DFT results

wurtzite GaN in No. 186, substitutional iron on the gallium site neighboring a missing gallium atom, net magnetization 2 μB (q = 0), 3 μB (q = -1) by hybrid DFT (HSE06) (remark: the spin is unsure; may be a broken-symmetry spin state) → acceptor ionization energy (0/-) 1.44 eV, (0/-) level's depth below the conduction band minimum 1.78 eV
fluorinated α-Al2O3(0001) with 10.2×10¹⁴ F/cm², ligand transfer F* + TiCl4 → Cl* + TiFCl3, which hands Cl to a top Al atom (originally bonded to 2 O and 2 F; already with 2 Cl in place of as many F), surface area of 1.37 nm² per cell by rev-vdW-DF2//r2SCAN+rVV10 (remark: not checked against measurements; the ligand ends on another atom; the starting surface has a lower form) → reaction energy ΔE = E(separated products) − E(separated reactants) 0.00 eV